DFT results

V3Cr3Mn2 (space group Pmmm) by DFT (r2SCAN) => elastic tensor component C11 224 GPa, elastic tensor component C12 73.7 GPa, elastic tensor component C13 24.1 GPa, elastic tensor component C22 223 GPa, elastic tensor component C23 24.4 GPa, elastic tensor component C33 236 GPa